First-principles data

S diffusion along the Σ5 (310)[001] symmetric tilt grain boundary in fcc Ag / DFT (r2SCAN) (remark: this method missed its lab check; may depend on the cell's width) / migration barrier of the S interstitial or interstitialcy (along [1-30]) 0.69 eV